Simulation summary

- Ti2Ni2In (P42/mnm): r2SCAN meta-GGA resistivity–mean free path product along the worst axis 27.3 ×10⁻¹⁶ Ω m²
- tetragonal Y2Au2Zn (#127): r2SCAN meta-GGA calculated band gap Eg 0.00 eV
- monoclinic Hf4CS5 (#12): r2SCAN meta-GGA energy width ΔE of the hyperbolic window 0.53 eV, average imaginary part of the interband relative permittivity (800–2500 nm) 1.4
- cubic PdCu4Sb (#216): r2SCAN meta-GGA E_f -0.01 eV/atom
- orthorhombic MgIrAl2 (#63), 193Ir Mössbauer spectrum: r2SCAN meta-GGA iridium isomer shift referenced to metallic iridium 1.28 mm/s
- monoclinic SbN2Se2 (#12): r²SCAN+rVV10 light transmittance τv of a 10 nm layer 65 %, energy width ΔE of the hyperbolic window 0.67 eV, average imaginary part of the interband relative permittivity (800–2500 nm) 0.31
- trigonal Ba6Rh2Pt (#162): r2SCAN meta-GGA PDOS(EF) of barium 5d orbitals per eV per atom of Ba 0.47, PDOS(EF) of rhodium 4d orbitals per eV per atom of Rh 0.11, PDOS(EF) of platinum 5d orbitals per eV per atom of Pt 0.052
- tetragonal Ta2Nb5Pt (#139): r2SCAN meta-GGA reflectance at a wavelength of 450 nm 60 %, reflectance at a wavelength of 550 nm 64 %, reflectance at a wavelength of 633 nm 67 %, reflectance at a wavelength of 650 nm 67 %